First-principles data

At the r²SCAN+rVV10 level, the etch step (*O)2SiF2 + Cl2(g) → (*O)SiClF2 + *OCl (Cl2 breaking the Si-O back bond) on α-quartz SiO2 (0001), 9.7 F/nm² (surface unit cell of 1.44 nm²) shows a Bader atomic charge of the reacting oxygen atom in the transition-state structure of -1.22 e and a Bader atomic charge of the reacting silicon atom in the transition-state structure of 3.31 e.